Simulation summary

- In-Zn-O in the amorphous phase (In:Zn at. ratio 1:5), O atom (bonded to 4 Zn; 3.62 Å from the defect) at interstitial H (charge -1; as a hydroxyl; nearest metals Zn at 2.4 Å, Zn at 2.4 Å, Zn at 2.6 Å, Zn at 2.8 Å and In at 2.9 Å): LAK on r²SCAN geometries (remark: such values missed their lab check; a learned potential made the glass; it may ionize in a larger cell; metals trap two of the electrons, and in HSE06 such forms are almost never as stable as charge +1) oxygen-17 quadrupolar coupling C_Q 2.07 MHz
- amorphous In-Ga oxide (In:Ga = 2:1), O atom (bonded to 3 In and 1 Ga; 3.03 Å from the defect) at interstitial H (charge -1; as a hydroxyl; nearest metals In at 2.5 Å, Ga at 2.6 Å, In at 2.6 Å, In at 2.7 Å and In at 3.3 Å): LAK on r²SCAN geometries (remark: such values missed their lab check; a learned potential made the glass; metals trap two of the electrons, and in HSE06 such forms are almost never as stable as charge +1) oxygen-17 quadrupolar coupling C_Q 2.84 MHz